Calculated properties

* Si$_{3}$Ge$_{3}$Sn$_{2}$ (#6), 1 + 1 superlattice: r²SCAN mean bond length at the Ge site for 4-fold coordination 2.526 Å, mean bond length at the Si site for 4-fold coordination 2.476 Å
* Sn$_{2}$SiGe (#10), 1 + 1 superlattice: r²SCAN mean bond length at the Ge site for 4-fold coordination 2.599 Å, mean bond length at the Si site for 4-fold coordination 2.550 Å
* Pb$_{4}$C$_{2}$SiGe (#6), 2 + 2 superlattice: GGA-PBEsol mean bond length at the Ge site for 4-fold coordination 2.677 Å, mean bond length at the Si site for 4-fold coordination 2.631 Å
* Si6GeCSn4 (Pm), 1 + 1 superlattice: GGA-PBEsol mean bond length at the Ge site for 4-fold coordination 2.424 Å, mean bond length at the C site for 4-fold coordination 2.090 Å
* La$_{2}$MnCoSiGe (#25), 1 + 1 superlattice: GGA-PBEsol mean bond length at the Ge site for 4-fold coordination 2.399 Å
* Si3GeSn2 (Cm): GGA-PBEsol mean bond length at the Ge site for 4-fold coordination 2.478 Å